Computed values

formula, symmetry, system, method, remark, result
β-Si3N4(0001) with 6.0 F and 6.0 NH per nm², -, "band of the bend of NH bonded to two Si (mixed with the antisymmetric Si-N stretch of NH bonded to two Si; 9 modes per cell), 1.5 nm² cell", rev-vdW-DF2, such values missed their lab check in r2SCAN+rVV10, harmonic wavenumber (intensity-weighted mean) 1155 cm-1
isolated neutral Be–Si atom pair, -, "lowest electronic state found, classical scattering by the repulsive part of the potential, by centre-of-mass energy", scalar-relativistic LDA, not checked against measurements, momentum-transfer cross section (at 100 eV) 1.55 Å²; momentum-transfer cross section (at 300 eV) 0.750 Å²; momentum-transfer cross section (at 1000 eV) 0.283 Å²; momentum-transfer cross section (at 3000 eV) 0.0897 Å²
free-standing (101) slab of polar orthorhombic (Pca21) HfO2 with 6 cation layers, -, "polar axis c, bare", LDA on r²SCAN+rVV10 geometries, not checked against measurements, energy of the crystal that it was cut from relative to the bulk monoclinic (P21/c) phase 48.6 meV per cation
α-cristobalite SiO2(101) with single silanols (one OH per surface Si) at 4.9 per nm², -, "reaction Hf-O-H* + Ti(OMe)4 → Hf-O-Ti(OMe)3* + MeOH (next cycle's ligand exchange; following O-H* + HfCl4 → O-HfCl3* + HCl and then O-HfCl3* + H2O → O-HfCl2(OH)* + HCl and then O-HfCl2(OH)* + H2O → O-HfCl(OH)2* + HCl and then O-HfCl(OH)2* + H2O → O-Hf(OH)3* + HCl; the grafted Hf is bonded to one O and one OH of the surface), 1.63 nm² cell", ωB97M-V//r²SCAN+rVV10, not checked against measurements, "adsorption energy before reaction (negative if bound) -2.15 eV; reaction energy (from the separated reactants to the separated products) -0.94 eV; reaction energy (from the separated reactants to the adsorbed products, before desorption) -2.02 eV; desorption energy of the gaseous product 1.08 eV"
the gas-phase dissociative electron attachment e⁻ + SiI(NMe2)3 → SiI(NMe2)2 + NMe2⁻, -, -, PBE0-D3(BJ)//ωB97X-D3(BJ), not checked against measurements, thermochemical threshold energy at 0 K 3.47 eV
elemental silicon, -, "C–F complex (C_Si–F_i), charge -1, Cs but nearly C2v symmetry, local vibrational mode: the 2nd highest of 3", PBEsol at r²SCAN's lattice, -, "harmonic wavenumber (64-site cell, one k-point) 639 cm-1"
Pt substituting for one Pd atom at a depth of 4.5 Å in Pd(111), -, -, RPBE on rescaled rev-vdW-DF2 geometries, the same calculation in rev-vdW-DF2 missed its lab check on pure metals, "substitution energy (Pt taken from solid Pt, Pd returned to solid Pd) -0.08 eV"
bare monoclinic WO3(001), -, "ordered monolayer of the alcohol C8H18O (R-OH → RO* + H*, R = octyl, H* on a surface anion), 1.84 molecules per nm², 1 per cell", rev-vdW-DF2, "not checked against measurements; protons moved, so the layer isn't quite the equation's product", "reaction energy per molecule (from the uncoated surface and the gas, negative if favourable) -1.77 eV; reaction energy per area (from the uncoated surface and the gas, negative if favourable) -3.3 eV/nm²"
trimethylaluminium on clean IrO2(110), -, "coverage 0.83 per nm², intact", vdW-DF2, "the same calculation in r2SCAN+rVV10 missed its lab check; the thin slab distorts; at best metastable, as a reacted form is lower in r2SCAN+rVV10", adsorption energy (against half a free Al2Me6 molecule) -1.12 eV
a-In-Ga-Zn-O (In:Ga:Zn = 1:1:2) containing an H_i defect, -, 162-atom sample no. 4, HSE06 (relaxed in HSE06) + transition-state theory with r²SCAN prefactors, "a learned potential made the glass; the activation energy is too high, to judge by measurements", "log10 of the defect's diffusivity in cm²/s (at 400 °C, Fermi level at the conduction band minimum, with trapping at charge -1) -12.7"
hexagonal BaCuBi, P6_3/mmc, r2SCAN structure, LAK + Boltzmann transport with a constant mean free path, "the same calculation in r2SCAN missed its lab check; without dispersion, so weakly bound layers or chains may lie too far apart; its Fermi surface is small, so slight doping could change this greatly; it has a gap, or nearly one, in some functional, so may be no metal; so anisotropic that a polycrystal's value can lie far from the mean", ordinary weak-field Hall coefficient at 295 K (negative if electron-like) (field along a) 216 ×10⁻¹⁰ m³/C; ordinary weak-field Hall coefficient at 295 K (negative if electron-like) (field along c) 1900 ×10⁻¹⁰ m³/C; ordinary weak-field Hall coefficient at 295 K (negative if electron-like) (averaged over directions) 778 ×10⁻¹⁰ m³/C
F-terminated amorphous Al2O3 (7.2 F nm⁻²), -, "C atom (bonded to 3 H and Al; one of 2 alike) of intact adsorbed AlMe2Cl, coverage 0.90 per nm²", HSE06 ΔSCF on r²SCAN+rVV10 geometries, "its lab check passed, but had no case like this; one small patch, and a learned potential made the glass; the surface is metastable, as it has a lower form; a bond of the surface opens", "core-level C 1s binding energy (from the vacuum level of the adsorbate-free surface, calibrated to one measured line) 289.35 eV"
interface between bcc W(110) and C40-type NbSi2(0001), -, "listed from the bottom up, matched at 11:4 surface cells, strained by up to 2.1%, each crystal's close-packed rows turned from the last one's by 11°", r²SCAN, this method missed its lab check; an idealized interface, work of adhesion (between the lower W and the upper NbSi2) 4.47 J/m²
reaction of WOF4 with HCl to form WOClF3 and HF in the gas phase, -, -, r²SCAN-D4//ωB97X-D3(BJ), the same calculation in ωB97M-V missed its lab check on transition metals' reaction enthalpies, reaction enthalpy at 298 K 28.9 kJ/mol
gas-phase reaction Ru(cod)(CO)3 → Ru(cod)(CO)2 + CO, -, "cod: 1,5-cyclooctadiene", r²SCAN+rVV10//PBE0-D3(BJ), the same calculation in ωB97M-V missed its lab check, reaction enthalpy at 298 K 153.9 kJ/mol
gallium monophosphide, -, "interstitial N atom (N_i), in the lowest form on its migration path", PBEsol, not checked against measurements, "lowest principal value of the elastic dipole (positive if it expands the crystal) (charge -1, Fermi level at the valence band top) -0.5 eV; middle principal value of the elastic dipole (positive if it expands the crystal) (charge -1, Fermi level at the valence band top) 3.3 eV; highest principal value of the elastic dipole (positive if it expands the crystal) (charge -1, Fermi level at the valence band top) 11.4 eV"